DFT results

monoclinic TaVSi6C8 (space group Pm), uniaxial ε_[100] = +3%, ε⊥ = 0 / DFT (r2SCAN) / density of states within about 0.4 eV of the Fermi level 0.189 states/eV per atom / spin polarisation near the Fermi level 8.98 % / largest spin moment on one atom 0.932 μB / energy relative to the unstrained cell 13.51 meV/atom / uniaxial stress, positive in tension 12.79 GPa
orthorhombic WV2CN2 (space group Fmmm), keeping the CrV2CN2 lattice / DFT (LDA) / density of states within about 0.4 eV of the Fermi level 0.696 states/eV per atom